rev-vdW-DF2 predicts that the reaction W(C2H4)Br* → WBr* + C2H4* on W(110) (remark: this method missed its lab check) has a forward activation barrier from the adsorbed reactant of 1.53 eV.